{"compound": "SrNbVO6", "space_group": "P3", "method": "r2SCAN + spin-orbit coupling", "valence-band spin splitting [meV]": 0.00, "spin splitting of the conduction band [meV]": 0.00}